1. BaBeGe₂Te₆ [P1]: r2SCAN+rVV10 density 5.48 g cm⁻³, energy relative to competing phases 39 meV per atom, cohesive energy Ec 3.46 eV per atom